First-principles data

formula  symmetry  system  functional  remark  result
Ca5Ga6O14  Cmc21  hydrogen interstitial  DD-RSH-CAM  -  ε(+1/-1) − E_v 5.74 eV; E_c − ε(+1/-1) 1.06 eV
CdZn7Se8  F-43m  (110)-oriented surface, top layer Se, then Zn4Se2 and, on the other side, top layer CdZn3Se4, then Se  r2SCAN  -  surface energy averaged over both terminations 0.40 J m⁻²; average isotropic surface stress (positive = tensile) 0.3 N/m
YWN3  P21/m  vacant tungsten site  HSE06  -  ε(+4/+2) − E_v 0.48 eV; E_c − ε(+4/+2) 1.91 eV; ε(+2/+1) − E_v 1.73 eV; E_c − ε(+2/+1) 0.66 eV; ε(+1/0) − E_v 1.90 eV; E_c − ε(+1/0) 0.49 eV
Ca2Ni  C2/m  -  r²SCAN+rVV10  -  nearest-neighbour spacing d(Ni–Ni) 2.32 Å; nearest-neighbour Ca–Ni distance 2.85 Å
Cu2Al2Se3S  C2  fluorine substituting for selenium, 2a site (0, 0.73, 0), most favorable growth conditions for the defect  r²SCAN with HSE06 band edges  -  midgap formation energy 2.13 eV
BaYCuSe3  Cmcm  yttrium-on-barium antisite defect  r²SCAN+rVV10 with HSE06 band edges  further charges may be stable  ε(+1/0) − E_v 1.74 eV; E_c − ε(+1/0) 0.04 eV
monoclinic ZrO2  -  tantalum–oxygen defect pair (Ta_Zr–O_i)  PBE0  Ta_Zr–O_i(+1) is lower with its parts further apart  ε(+2/+1) − E_v 1.38 eV; ε(+1/-1) − E_v 2.53 eV
Hf0.875Ti0.125O2  P21/c  disordered solid solution  r2SCAN  -  volume 11.3 A^3/atom